DFT results

1. MgRhCuZn (Pmmm): MACE-MPA-0 (machine-learned potential) K_0 116 GPa
2. K2MgGeS4 (I-42m, No. 121): GGA-PBEsol K_0 28 GPa